DFT results

As measured, TiO2 (anatase, I41/amd) has a smallest direct gap of 3.5 eV. Within HSE06 hybrid DFT, alpha-PbO2-type TiO2 is found to have a theoretical lowest direct bandgap of 4.271 eV.
Within HISS, Ge4Si7C (P3m1, no. 156) is found to have a theoretical lowest direct bandgap of 0.226 eV.
Within MS-PBEl, ZrV2Se6 (P-31m) is found to have a net magnetic moment μ of 0.25 μB per atom.
La2SmAg (I4/mmm, no. 139) was studied in DFT (PBEsol) (remark: not the ground state), where its V/N equals 29.9 A^3/atom.
Within DFT-LDA, Pu2Pt2Sn (P4/mbm, no. 127) is found to have a V/N of 20.9 A^3/atom.
BaCaSbBr (R-3m, no. 166) was studied in SevenNet-0 (machine-learned potential), where its bulk modulus K equals 30 GPa.
Within HSE06 hybrid DFT, Al5NAs2P2 (R3m, no. 160) is found to have a theoretical VBM–CBM gap of 0.67 eV.
In experiments on LiTaO3 (R3c) at ambient pressure, the smallest direct gap is 4.9 eV (298 K). Within PBEsol0, LiTaO3 (Pnma, no. 62) (at p = 3 GPa) is found to have a theoretical lowest direct bandgap of 4.969 eV.
InSb (P63/mmc, no. 194) (same cell size and shape as InAs) was studied in DFT (PBEsol), where its mean density of states in a window of roughly ±0.2 eV centred on E_F equals 0.366 states/eV per atom and its mean Fermi velocity ⟨v_F⟩ equals 9.826 10⁵ m/s.
W2CoPtNi2 (P4mm, no. 99) was studied in r2SCAN meta-GGA, where its mean density of states in a window of roughly ±0.2 eV centred on E_F equals 0.757 states/eV per atom, its spin polarisation in the vicinity of the Fermi level equals -27.86 %, its Hill shear modulus equals 104.1 GPa, its VRH-averaged elastic modulus E equals 274.8 GPa, its C11 equals 480.5 GPa and its C12 equals 142.9 GPa.
Within MACE-MPA-0 (machine-learned potential), MgCd5S3Te3 (P3m1, no. 156) is found to have a lowest zone-center optical phonon frequency (negative if imaginary) of 20.98 cm-1.
PbMoF6 (P312) was studied in LAK, where its maximum local spin moment equals 1.703 Bohr magnetons.
In2AsSb2P5 (I-4m2) was studied in r2SCAN meta-GGA, where its V/N equals 24.5 A^3/atom.
Within optB88-vdW, Rh3Pb2S2 (R-3m, no. 166) (+1.6% isotropic strain within the (0001) plane) is found to have a V/N of 20.3 A^3/atom.
In the lab, Ta (Im-3m) shows a density of 16.6 g/cm³ (cubic) and a = 3.303 Å (body-centered cubic, 293 K). Within r2SCAN meta-GGA, Ta (Im-3m) is found to have a ρ_calc of 16.65 g/cm³, an average nearest-neighbor distance ⟨d_NN⟩ of 2.862 Å, a lattice parameter along the a axis of 3.305 Å and a ⟨d_NN⟩ (Ta site, 8-fold coordination) of 2.862 Å.
Sb2PBi (I-42d, no. 122) was studied in DFT (PBEsol), where its heat of formation equals 0.19 eV atom⁻¹.